LAK gives HfTi2VSi4 (Pmmm) a mean density of states in a window of roughly ±0.2 eV centred on EF of 0.526 states/eV per atom.